Calculations on dissociative electron attachment to gas-phase Mo(PF3) giving Mo⁻ + PF3 with PBE0-D3(BJ)//ωB97X-D3(BJ) (remark: not checked against measurements; a ground state's spin is unsure) yield a 0 K thermochemical threshold energy of -0.17 eV.
With r2SCAN-D4//ωB97X-D3(BJ), we obtain for the gas-phase ion-pair formation e⁻ + InHF2 → InHF⁺ + F⁻ + e⁻ (remark: not checked against measurements) a 0 K thermochemical threshold energy of 9.21 eV.
Calculations on the gas-phase DI channel e⁻ + RuOCl3 → 2e⁻ + RuCl3⁺ + O with ωB97M-V//ωB97X-D3(BJ) (remark: not checked against measurements) yield a 0 K thermochemical threshold energy of 13.60 eV.
Calculations on the gas-phase dissociative electron attachment e⁻ + IrCp(C2H4)(CO) → Ir(C2H4)(CO)⁻ + Cp with PBE0-D3(BJ)//ωB97X-D3(BJ) (remark: not checked against measurements) yield a 0 K thermochemical threshold energy of 2.51 eV.
With B2GP-PLYP-D3(BJ)//ωB97X-D3(BJ), we obtain for the gas-phase dissociative ionization e⁻ + SiCpH3 → SiH3 + Cp⁺ + 2 e⁻ (remark: not checked against measurements) a 0 K thermochemical threshold energy of 11.18 eV.
With PBE0-D3(BJ)//ωB97X-D3(BJ), we obtain for the gas-phase dissociative electron attachment e⁻ + Rh(NMe2)2 → Rh(NMe2) + NMe2⁻ (remark: not checked against measurements) a 0 K thermochemical threshold energy of 2.20 eV.
With r2SCAN-D4//ωB97X-D3(BJ), we obtain for the fragmentation of an isolated SbH2(NH2) molecule into SbH2⁻ and NH2 upon electron attachment (remark: not checked against measurements) a 0 K thermochemical threshold energy of 1.09 eV.
With ωB97M-V//ωB97X-D3(BJ), we obtain for the gas-phase dissociative ionization e⁻ + TaHCl3 → TaHCl2 + Cl⁺ + 2 e⁻ (remark: not checked against measurements) a 0 K thermochemical threshold energy of 17.58 eV.
Calculations on O⁻ formation from gaseous VO2Cl by electron-induced ion-pair dissociation, leaving VOCl⁺ with r2SCAN-D4//ωB97X-D3(BJ) (remark: not checked against measurements; an electronic state is unsure) yield a 0 K thermochemical threshold energy of 12.94 eV.
Calculations on the gas-phase dissociative ionization e⁻ + BMe2(NMe3) → BMe2 + NMe3⁺ + 2 e⁻ with PBE0-D3(BJ)//ωB97X-D3(BJ) (remark: not checked against measurements) yield a 0 K thermochemical threshold energy of 8.60 eV.
With CCSD(T)//ωB97X-D3(BJ), we obtain for Br⁻ formation from gaseous RuO2Br by electron-induced ion-pair dissociation, leaving RuO2⁺ (remark: not checked against measurements; some of this molecule's thresholds have a large triples correction) a 0 K thermochemical threshold energy of 9.39 eV.
Calculations on the gas-phase ion-pair formation e⁻ + ZrCl3(OtBu) → ZrCl3⁻ + OtBu⁺ (rearranged) + e⁻ with r2SCAN-D4//ωB97X-D3(BJ) (remark: not checked against measurements; a ground state's spin is unsure) yield a 0 K thermochemical threshold energy of 9.66 eV.
With PBE0-D3(BJ)//ωB97X-D3(BJ), we obtain for the gas-phase dissociative electron attachment e⁻ + SnMe3(SMe) → SnMe3 + SMe⁻ (remark: not checked against measurements) a 0 K thermochemical threshold energy of 1.34 eV.
With r2SCAN-D4//ωB97X-D3(BJ), we obtain for the gas-phase dissociative electron attachment e⁻ + AlMe2(NEtMe) → AlMe2⁻ + NEtMe (remark: not checked against measurements) a 0 K thermochemical threshold energy of 3.02 eV.
With B2GP-PLYP-D3(BJ)//ωB97X-D3(BJ), we obtain for the gas-phase EI fragmentation Ge(O)H2 + e⁻ → [Ge(O)H]⁺ (rearrangement ion) + H + 2e⁻ (remark: not checked against measurements) a 0 K thermochemical threshold energy of 8.51 eV.
Calculations on the gas-phase dissociative electron attachment e⁻ + SiMe3F → SiMe2F + CH3⁻ with ωB97M-V//ωB97X-D3(BJ) (remark: not checked against measurements) yield a 0 K thermochemical threshold energy of 4.07 eV.